Formula & Symmetry & Case & Method & Remark & Result \\
\hline
Ag$_2$CdGeTe$_3$S & Cm & - & HSE & - & calculated smallest direct band-gap energy E$_g$,dir 0.77 eV \\
Y$_5$Ge$_3$ (yttrium germanide) & P6$_3$/mcm & - & phonons alone in r2SCAN, at 300 K & - & electron λ$_{mfp}$ (300 K, r2SCAN, any SOC correction applied) 3.8 nm; r2SCAN electron-phonon resistivity at 300 K, SOC-corrected where applicable 122.90 μΩ cm \\
LiZn$_2$AlSe$_4$ (lithium zinc aluminum selenide) & I$\bar{4}$2m & (110) surface & r²SCAN & - & γ$_{surf}$ 0.48 J/m2 \\
211 MAX phase Zr$_2$AlC & - & - & phonons alone in r2SCAN, at 300 K & - & electron λ$_{mfp}$ (300 K, r2SCAN, any SOC correction applied) 8.5 nm; r2SCAN electron-phonon resistivity at 300 K, SOC-corrected where applicable 23.47 μΩ cm \\
Ti$_4$CN$_3$ & Pm$\bar{3}$m & - & r²SCAN & - & E$_f$ -1.73 eV atom⁻¹ \\
Sc$_5$SiTe$_4$ & I4/m & - & r²SCAN & - & bulk modulus B 64 GPa \\
Li$_3$PdH$_2$ (lithium palladium hydride) & P4/mmm & - & r²SCAN & the magnetic order is undecided & highest magnetic moment on any atom 0.04 μB; net magnetization 0.07 T; Fermi-level spin polarization magnitude 15 % \\
Dy$_2$O$_2$(SO$_4$) & C2/c & - & the Bethe-Salpeter equation for an X-ray absorption spectrum (on r2SCAN's bands) & at one of O's 3 sites & BSE absorption cross-section at the first O K-edge peak 2.57 Mb \\